{"compound": "O in place of one Si atom 5.1 Å below the Si-terminated C49-TiSi2(021) surface", "system": "axes a < c < b, O relaxes off the site", "method": "r2SCAN+rVV10 on rescaled rev-vdW-DF2 geometries", "remark": "the same calculation in rev-vdW-DF2 missed its lab check on pure metals; the real surface would probably be partly covered by its own adatoms", "formation energy of substitutional O on the Si site relative to H2O(g) − H2(g) and Si(s) [eV]": 2.05}
{"compound": "Zn_Ta in TaSi2(10-12) (Si-terminated, site depth 1.2 Å)", "method": "r2SCAN+rVV10 on rescaled rev-vdW-DF2 geometries", "remark": "the same calculation in rev-vdW-DF2 missed its lab check on pure metals", "reaction energy ΔE for host + Zn(s) → Zn-substituted host + Ta(s) [eV]": 2.00, "ΔE_seg (this site minus the equivalent site at 4.2 Å depth) [eV]": -1.96}
{"compound": "one Ta-for-Al substitution 1.1 Å deep in Al3Ti(110) with Al termination", "method": "r2SCAN+rVV10 on rescaled rev-vdW-DF2 geometries", "remark": "the same calculation in rev-vdW-DF2 missed its lab check on pure metals", "reaction energy ΔE for host + Ta(s) → Ta-substituted host + Al(s) [eV]": 0.65, "ΔE_seg (this site minus the equivalent site at 4.0 Å depth) [eV]": 0.03}
{"compound": "W atom occupying an Ti site in amorphous Ti42C17N41", "system": "mean over sites", "method": "PBEsol on r2SCAN geometries", "remark": "not checked against measurements; a learned potential made the glass", "substitution energy relative to bulk W and bulk Ti [eV]": 2.16}
{"compound": "Al/Ru-terminated RuAl(110) with one Al atom 2.1 Å below the surface replaced by As", "method": "RPBE on rescaled rev-vdW-DF2 geometries", "remark": "the same calculation in rev-vdW-DF2 missed its lab check on pure metals", "formation energy of substitutional As at the Al site relative to AsH3(g) − 3/2 H2(g) and Al(s) [eV]": 0.35, "ΔE_seg (this site minus the equivalent site at 4.2 Å depth) [eV]": 0.05}
{"compound": "one Ge dopant at a first-layer Rh lattice site of the Rh(111) slab", "method": "BEEF-vdW on rescaled rev-vdW-DF2 geometries", "remark": "the same calculation in rev-vdW-DF2 missed its lab check on pure metals", "reaction energy ΔE for host + Ge(s) → Ge-substituted host + Rh(s) [eV]": -1.55, "ΔE_seg (this site minus the equivalent site at 4.3 Å depth) [eV]": -0.93}
{"compound": "Al_Si in NiSi(111) (Ni/Si-terminated, site depth 0.3 Å)", "system": "axes b < a < c", "method": "RPBE on rescaled rev-vdW-DF2 geometries", "remark": "the same calculation in rev-vdW-DF2 missed its lab check on pure metals", "reaction energy ΔE for host + Al(s) → Al-substituted host + Si(s) [eV]": -0.14, "ΔE_seg (this site minus the equivalent site at 4.9 Å depth) [eV]": -0.04}
{"compound": "Ti in place of one Mo atom 3.0 Å below the Mo(100) surface", "method": "rev-vdW-DF2", "remark": "this method missed its lab check on pure metals", "reaction energy ΔE for host + Ti(s) → Ti-substituted host + Mo(s) [eV]": -0.90, "ΔE_seg (this site minus the equivalent site at 4.6 Å depth) [eV]": -0.33}
{"compound": "one I-for-Si substitution 3.1 Å deep in PtSi(011) with Si termination", "system": "axes b < a < c", "method": "rev-vdW-DF2", "remark": "this method missed its lab check on pure metals", "substitution energy ΔE_sub (I source: HI gas minus 0.5 H2, Si sink: solid Si) [eV]": 3.57, "ΔE_seg (this site minus the equivalent site at 5.1 Å depth) [eV]": 0.06}
{"compound": "one O-for-Si substitution 1.5 Å deep in CoSi2(111) with Si termination", "method": "BEEF-vdW on rescaled rev-vdW-DF2 geometries", "remark": "the same calculation in rev-vdW-DF2 missed its lab check on pure metals; the thin clean slab is slightly more stable with its upper planes slid; metastable, as the impurity lies over 1 eV lower away from the site", "formation energy of substitutional O on the Si site relative to H2O(g) − H2(g) and Si(s) [eV]": 3.61}
{"compound": "single Al_Ir defect on a site 2.2 Å under the stepped (211) surface of Ir", "method": "RPBE on rescaled rev-vdW-DF2 geometries", "remark": "the same calculation in rev-vdW-DF2 missed its lab check on pure metals", "reaction energy ΔE for host + Al(s) → Al-substituted host + Ir(s) [eV]": -1.85, "ΔE_seg (this site minus the equivalent site at 4.6 Å depth) [eV]": -0.54}
{"compound": "tetragonal MoSi2(112) slab with one atom of its terminating Si plane replaced by N", "system": "N relaxes off the site", "method": "rev-vdW-DF2", "remark": "this method missed its lab check on pure metals", "formation energy of substitutional N at the Si site relative to NH3(g) − 3/2 H2(g) and Si(s) [eV]": 1.74, "ΔE_seg (this site minus the equivalent site at 4.4 Å depth) [eV]": -2.07}
{"compound": "stepped Ru(10-15) slab with one O-for-Ru substitution in its topmost atomic plane", "system": "O relaxes off the site", "method": "BEEF-vdW on rescaled rev-vdW-DF2 geometries", "remark": "the same calculation in rev-vdW-DF2 missed its lab check on pure metals", "formation energy of substitutional O on the Ru site relative to H2O(g) − H2(g) and Ru(s) [eV]": 0.24, "ΔE_seg (this site minus the equivalent site at 3.9 Å depth) [eV]": -3.48}
{"compound": "Zn in place of one Si atom 4.2 Å below the Ru/Si-terminated CsCl-type RuSi(110) surface", "method": "rev-vdW-DF2", "remark": "this method missed its lab check on pure metals", "reaction energy ΔE for host + Zn(s) → Zn-substituted host + Si(s) [eV]": 0.76}
{"compound": "Mg in place of one Rh atom 2.3 Å below the Al/Rh-terminated RhAl(110) surface", "method": "rev-vdW-DF2", "remark": "this method missed its lab check on pure metals", "reaction energy ΔE for host + Mg(s) → Mg-substituted host + Rh(s) [eV]": 1.91, "ΔE_seg (this site minus the equivalent site at 4.3 Å depth) [eV]": -0.79}
{"compound": "I in place of one Nb atom 1.2 Å below the Si-terminated NbSi2(10-12) surface", "system": "I relaxes off the site", "method": "BEEF-vdW on rescaled rev-vdW-DF2 geometries", "remark": "the same calculation in rev-vdW-DF2 missed its lab check on pure metals; a host atom moved far off its site", "substitution energy ΔE_sub (I source: HI gas minus 0.5 H2, Nb sink: solid Nb) [eV]": 1.27}
{"compound": "In_Ir in IrSi(011) (Si-terminated, site depth 3.5 Å)", "system": "axes b < a < c", "method": "RPBE on rescaled rev-vdW-DF2 geometries", "remark": "the same calculation in rev-vdW-DF2 missed its lab check on pure metals; a whole plane shifted sideways, so it may depend on the slab's size", "formation energy of substitutional In at the Ir site relative to InH3(g) − 3/2 H2(g) and Ir(s) [eV]": 0.14}
{"compound": "Al/Ir-terminated IrAl(110) with one Al atom 2.2 Å below the surface replaced by Cl", "method": "r2SCAN+rVV10 on rescaled rev-vdW-DF2 geometries", "remark": "the same calculation in rev-vdW-DF2 missed its lab check on pure metals", "substitution energy ΔE_sub (Cl source: HCl gas minus 0.5 H2, Al sink: solid Al) [eV]": 6.58, "ΔE_seg (this site minus the equivalent site at 4.4 Å depth) [eV]": -1.31}
{"compound": "Ni in place of one Cu atom 5.4 Å below the Cu(100) surface", "method": "RPBE on rescaled rev-vdW-DF2 geometries", "remark": "the same calculation in rev-vdW-DF2 missed its lab check on pure metals", "substitution energy relative to bulk Cu and ferromagnetic bulk Ni [eV]": 0.00}
{"compound": "Si/Ti-terminated Ti5Si3(0001) with one Si atom 5.1 Å below the surface replaced by B", "method": "rev-vdW-DF2", "remark": "this method missed its lab check on pure metals", "formation energy of substitutional B at the Si site relative to BH3(g) − 3/2 H2(g) and Si(s) [eV]": 0.10}
{"compound": "substitutional In impurity at a lattice site 4.5 Å beneath the (111) surface of Pd", "method": "rev-vdW-DF2", "remark": "this method missed its lab check on pure metals", "formation energy of substitutional In at the Pd site relative to InH3(g) − 3/2 H2(g) and Pd(s) [eV]": -4.03}
{"compound": "Ti in place of one Ta atom in the top plane of the Ta(110) surface", "method": "BEEF-vdW on rescaled rev-vdW-DF2 geometries", "remark": "the same calculation in rev-vdW-DF2 missed its lab check on pure metals", "reaction energy ΔE for host + Ti(s) → Ti-substituted host + Ta(s) [eV]": -0.19, "ΔE_seg (this site minus the equivalent site at 4.6 Å depth) [eV]": -0.36}
{"compound": "Co/Si-terminated CoSi(100) with one Co atom 3.0 Å below the surface replaced by Ni", "method": "rev-vdW-DF2", "remark": "this method missed its lab check on pure metals; the clean slab may be magnetic", "substitution energy (Ni taken from ferromagnetic solid Ni, Co returned to ferromagnetic solid Co) [eV]": 0.04}
{"compound": "Ga_Mo in Mo3Si(110) (Si-terminated, site depth 0.6 Å)", "method": "rev-vdW-DF2", "remark": "this method missed its lab check on pure metals", "formation energy of substitutional Ga at the Mo site relative to GaH3(g) − 3/2 H2(g) and Mo(s) [eV]": -0.83, "ΔE_seg (this site minus the equivalent site at 4.1 Å depth) [eV]": -0.83}